compound & space group & case & functional & remark & result \\
\hline
tetragonal HfZrSi2O8 & I-4m2, No. 119 & Bi atom occupying a Hf lattice site, 1/4 substitution & DFT (PBE) & - & net spin moment of the cell 1 μB; largest spin moment on one atom 0.143 μB \\
trigonal ordered Mg0.5Zn0.5Se & P3m1, No. 156 & neutral vacancy on the Mg sublattice, 36 atoms/cell & DFT (PBEsol) & doubtful: the moment doesn't fit the electron count, so bands are partly filled on this k-mesh & net spin moment of the cell 1.248 μB; largest spin moment on one atom 0.164 μB \\
orthorhombic BP & Imm2, No. 44 & neutral vacancy on the B sublattice, 32-atom simulation cell, -1.2% equibiaxial strain parallel to (110) & DFT (PBEsol) & doubtful: the moment doesn't fit the electron count, so bands are partly filled on this k-mesh & net spin moment of the cell 1.519 μB; largest spin moment on one atom 0.130 μB \\
KCrS2 & R-3m & neutral Cr vacancy, 28-atom cell & DFT (PBE) & - & net spin moment of the cell 15 μB; largest spin moment on one atom 2.658 μB \\
orthorhombic BaTiO3 & Pmm2, No. 25 & C atom occupying an O lattice site (site 1 of 3), biaxial ε∥ = +1.5% on (100), 16.7% C & DFT (PBEsol) & doubtful: the moment doesn't fit the electron count, so bands are partly filled on this k-mesh & net spin moment of the cell 1.701 μB; largest spin moment on one atom 0.615 μB \\
monoclinic SnSi2O6 & C2, No. 5 & vanadium atom occupying a Sn lattice site, 1/4 substitution & DFT (PBEsol) & - & net spin moment of the cell 1 μB; largest spin moment on one atom 0.693 μB \\
monoclinic Ge5Si & P21, No. 4 & Mn atom occupying a Si lattice site, 1/4 substitution & DFT (PBEsol) & - & net spin moment of the cell 3 μB; largest spin moment on one atom 3.042 μB \\
half-Heusler YNiBi & F-43m & neutral Y interstitial, 24-atom cell & DFT (r2SCAN) & doubtful & net spin moment of the cell 0.497 μB; largest spin moment on one atom 0.043 μB \\
InGaAl2P4 & R3m & neutral Ga-on-P antisite (next to 3 Al and 1 Ga), 32-atom cell & DFT (PBEsol) & doubtful & net spin moment of the cell 0.148 μB; largest spin moment on one atom 0.023 μB \\
hexagonal ordered In0.5Ga0.5Se & P-6m2, No. 187 & Ge atom occupying a Ga lattice site, dopant: Ge, 12.5% & PBE+D3 & doubtful: the moment doesn't fit the electron count, so bands are partly filled on this k-mesh & net spin moment of the cell 0.666 μB; largest spin moment on one atom 0.118 μB \\
ScGaAl2N4 & Pm & Zr substituting for Sc, under +3% of biaxial strain in the (010) plane ({11-20} on the underlying hexagonal axes), 1 in 4 & revPBE & - & net spin moment of the cell 0.925 μB; largest spin moment on one atom 0.294 μB \\
rhombohedral K2HCl & R-3m, No. 166 & neutral vacancy on the K sublattice, 28 atoms/cell & LAK & - & net spin moment of the cell 1 μB; largest spin moment on one atom 0.089 μB \\
ScGaAl6N8 & C2/m & C substituting for N (next to 4 Al and 2 Ga), 4.17% C & DFT (PBEsol) & doubtful: the moment doesn't fit the electron count, so bands are partly filled on this k-mesh & net spin moment of the cell 0.850 μB; largest spin moment on one atom 0.161 μB \\
rhombohedral ZrSn3S8 & R-3m, No. 166 & P atom occupying a S lattice site (next to 3 Sn), 1/16 substitution & DFT (r2SCAN) & - & net spin moment of the cell 1 μB; largest spin moment on one atom 0.304 μB \\
rhombohedral Li2TaNbO6 & R3, No. 146 & Mn atom occupying a Li lattice site (site 1 of 2), 1/8 substitution & DFT (r2SCAN) & doubtful: the moment doesn't fit the electron count, so bands are partly filled on this k-mesh & net spin moment of the cell 4.742 μB; largest spin moment on one atom 4.454 μB \\
beta-Si3N4 & P63/m & neutral N vacancy (site 1 of 2), 28-atom cell & WC & doubtful & net spin moment of the cell 1 μB \\
hexagonal La2Si3O9 & P63/m, No. 176 & neutral vacancy on the La sublattice, 28 atoms/cell & DFT (LDA) & - & net spin moment of the cell 3 μB; largest spin moment on one atom 0.345 μB \\
CsLaAsCl & R3m & Se substituting for Cl, 1 in 7 & DFT (PBE) & doubtful: the moment doesn't fit the electron count, so bands are partly filled on this k-mesh & net spin moment of the cell 0.793 μB; largest spin moment on one atom 0.044 μB \\
rhombohedral Sc2InGaO6 & R3, No. 146 & neutral vacancy on the Sc sublattice (site 1 of 2), 40 atoms/cell & DFT (r2SCAN) & - & net spin moment of the cell 3 μB; largest spin moment on one atom 0.636 μB \\
monoclinic HfTi2VO8 & Pm, No. 6 & neutral vacancy on the Ti sublattice (site 1 of 2), 24 atoms/cell & WC & - & net spin moment of the cell 2 μB; largest spin moment on one atom 0.586 μB \\
orthorhombic AlAs & Imm2, No. 44 & Pb atom occupying an Al lattice site, -1.5% biaxial strain in the (110) plane, 1/16 doping & DFT (r2SCAN) & doubtful & net spin moment of the cell 0.925 μB \\
Li7TaO6 & R3 & Ni substituting for Li (site 3 of 3), 14.3% Ni & SCAN & - & net spin moment of the cell 1 μB; largest spin moment on one atom 1.037 μB \\
Cd3Hg3Se5Te & P3m1 & neutral Se vacancy (site 3 of 5), 36-atom cell & PW91 & - & net spin moment of the cell 0.000 μB; largest spin moment on one atom 0.000 μB \\
trigonal In3GaSe3S & P3m1, No. 156 & neutral In-on-Se antisite defect (site 3 of 3), 32 atoms/cell & PBE+D3 & - & net spin moment of the cell 0.987 μB; largest spin moment on one atom 0.250 μB \\